Calculated properties

Task: estimate the r2SCAN+rVV10 result for In3AsSe2I2 (Imm2).
Answer: net magnetization 0.00 Bohr magnetons per atom

Task: estimate the r2SCAN result for Ta2MoH2 (I-4m2, No. 119).
Answer: net magnetization 0.00 Bohr magnetons per atom

Q: What does r2SCAN give for SrGa2O4 (P2_1, No. 4)?
A: The net magnetization is 0.00 Bohr magnetons per atom.

Task: estimate the r2SCAN result for Ba2RhBi2 (Imm2, No. 44).
Answer: net magnetization 0.00 Bohr magnetons per atom